Calculated properties

Crystal & Method & Remark & Result \\
\hline
reaction of adsorbed Ti(CH$_3$)$_2$Cl$_2$ with adsorbed H to give adsorbed Ti(CH$_3$)Cl$_2$ and adsorbed CH$_4$ on Al-terminated γ-TiAl(110) & harmonic transition-state theory on optB88-vdW//rev-vdW-DF2 & the same calculation in rev-vdW-DF2 missed its lab check on barriers & log10 of the forward rate constant in s⁻¹ (200 °C, per site at unit coverages) -2.7; log10 of the forward rate constant in s⁻¹ (300 °C, per site at unit coverages) 0.1; log10 of the forward rate constant in s⁻¹ (400 °C, per site at unit coverages) 2.1; log10 of the backward rate constant in s⁻¹ (300 °C, per site at unit coverages) -0.6 \\
the reaction Al(N(CH3)2)2Br* → Al(N(CH3)2)2* + Br* on Al/Sc-terminated Al3Sc(111) & harmonic transition-state theory on r²SCAN+rVV10//rev-vdW-DF2 & the same calculation in rev-vdW-DF2 missed its lab check on barriers & log10 of the forward rate constant in s⁻¹ (200 °C) 10.5; log10 of the forward rate constant in s⁻¹ (300 °C) 11.1; log10 of the forward rate constant in s⁻¹ (400 °C) 11.6; log10 of the backward rate constant in s⁻¹ (300 °C, per site at unit coverages) 8.8; log10 of the reaction probability per collision from the gas (300 °C) 0.0 \\